Simulation summary

RPBE predicts that the (11$\bar{2}$1) surface plane of β-tantalum heminitride has an adsorption energy of atomic hydrogen at the GGA-RPBE level of -1.061 eV.